{"formula": "slab model of the monoclinic HfO2 (110) surface (P21/c, free-standing, 8 cation layers)", "case": "clean surface", "xc": "HSE06 on r²SCAN+rVV10 geometries", "remark": "this method missed its lab check; the k-mesh can miss a band edge", "IE from the bulk valence band edge (two-face mean) [eV]": 6.86}
{"formula": "a free-standing (100) film of 6 cation layers cut from tetragonal (P42/nmc) ZrO2", "case": "indexed on a 3.6 × 3.6 × 5.2 Å cell, bare", "xc": "HSE06 on r²SCAN+rVV10 geometries", "remark": "not checked against measurements; the film left that phase as it relaxed, and what it became depends on the search; the k-mesh can miss a band edge", "ionization energy averaged over both surfaces [eV]": 6.74, "electron affinity averaged over both surfaces [eV]": 1.64, "calculated E_gap (counting any surface states) [eV]": 5.10}
{"formula": "freestanding Hf0.5Zr0.5O2 membrane with (101) faces and 5 cation layers, derived from the tetragonal P42/nmc polymorph", "case": "indices based on a 3.6 × 3.6 × 5.2 Å unit cell, layered Hf/Zr ordering, 1 adsorbed HCl per face, 45 Å² surface cell", "xc": "one-shot HSE06 on r²SCAN+rVV10 orbitals and geometries", "remark": "not checked against measurements; sensitive to the arrangement of H; the k-mesh can miss a band edge", "ionization energy averaged over both surfaces [eV]": 8.32, "electron affinity averaged over both surfaces [eV]": 2.75, "calculated E_gap (counting any surface states) [eV]": 5.57}